DFT results

When Ba3Sr4Ag in P4/mmm is calculated with r2SCAN, the orbital-resolved DOS at E_F for Ba 5d (eV⁻¹ per Ba atom) is 0.43, the orbital-resolved DOS at E_F for Sr 4d (eV⁻¹ per Sr atom) is 0.52 and the orbital-resolved DOS at E_F for Ag 4d (eV⁻¹ per Ag atom) is 0.027.